| formula | space group | case | method | result |
|---|---|---|---|---|
| Ag2GaAlTe4 | I-4, tetragonal | holes | r²SCAN + spin-orbit coupling | Seebeck coefficient at 300 K (doping 1e+18 per cm³) 394 μV/K; Seebeck coefficient at 300 K (doping 1e+19 per cm³) 217 μV/K; Seebeck coefficient at 300 K (doping 1e+20 per cm³) 104 μV/K; Seebeck coefficient at 300 K (doping 1e+21 per cm³) 37 μV/K |
| SnB4O7 | Pmn21, orthorhombic | T = 300 K | DFT-r2SCAN | frequency below which heat is carried (50%) 200 cm-1; frequency below which heat is carried (90%) 498 cm-1 |